Computed values

baddeleyite-type hafnium oxide, point defect W$_{i}$, charge -1, spin 1/2, about C1 symmetry, nucleus: O with 4 Hf at 2.15 to 2.30 Å and 1 W at 2.28 Å, 2.28 Å from the atom with the most spin
functional: DD-PBE0 on HSE06 geometries
isotropic ¹⁷O hyperfine coupling a: -6.60 MHz
axial ¹⁷O hyperfine coupling b (A∥ = a + 2b): -1.57 MHz
quadrupole coupling eQVzz/h of ¹⁷O: -2.15 MHz
net spin on the atom (in its Voronoi cell): 0.028 electrons